Li2BeI4 (I-42m) by r²SCAN+rVV10 => electron effective mass 0.56 m_e
Ge3 S1 Se3 Y8 (R-3m, no. 166) by r²SCAN+rVV10 => mean Bader basin volume (Y) 18.7 Å³, mean Bader basin volume (Ge) 34.8 Å³, mean Bader basin volume (Se) 32.7 Å³, mean Bader basin volume (S) 28.6 Å³
Sb4 Se1 Sn5 (I4/mmm, no. 139) by r²SCAN+rVV10 => mean Bader charge (Sn) 0.47 e, mean Bader charge (Sb) -0.37 e, mean Bader charge (Se) -0.88 e
Ca5 In1 (C2/m, no. 12) by r2SCAN => magnetic moment 0.00 μB/atom
C1 Sc2 Sn1 (R-3m, no. 166) by r2SCAN => field gradient Vzz (Sc) 1.14 ×10²¹ V/m², field gradient's asymmetry (Sc) 0.00, quadrupole coupling size (Sc) 6.08 MHz, highest NQR line (Sc) 1.30 MHz, field gradient Vzz (Sn) -37.3 ×10²¹ V/m², field gradient's asymmetry (Sn) 0.00
Al1 Au1 Tm1 (Pnma, no. 62) by r2SCAN (remark: metallic, and in good metals electrons carry most of the heat) => bulk over shear modulus 2.15, longitudinal sound speed 4.03 km/s, transverse sound speed 2.16 km/s, mean sound speed 2.41 km/s, Debye temperature 265 K, minimum lattice thermal conductivity 0.63 W/(m K)
PrPdPb (P-62m) by r2SCAN => electrons per atom (filled shells, Pr 5d) 2.1, band centre from the Fermi level (filled shells, Pr 5d) -2.25 eV, electrons per atom (filled shells, Pd 4d) 9.3, band centre from the Fermi level (filled shells, Pd 4d) -3.28 eV, electrons per atom (filled shells, Pb 6s) 1.5, band centre from the Fermi level (filled shells, Pb 6s) -9.00 eV
Nb₅SiB₂ T2 phase by r2SCAN => electrons per atom (filled shells, Nb 4d) 4.2, band centre from the Fermi level (filled shells, Nb 4d) -2.17 eV, electrons per atom (filled shells, Si 3p) 2.9, band centre from the Fermi level (filled shells, Si 3p) -3.14 eV, electrons per atom (filled shells, B 2p) 2.5, band centre from the Fermi level (filled shells, B 2p) -3.08 eV